Calculated properties

DFT (r2SCAN) gives Mn6Fe3Co2Ni (space group #8) (under biaxial strain of +1.5% in the (001) plane) an atomic volume of 10.3 Å^3/atom.

LAK predicts that CdSnS (space group #156) (under biaxial strain of +1.2% in the (0001) plane) has a theoretical electronic band gap of 0.00 eV.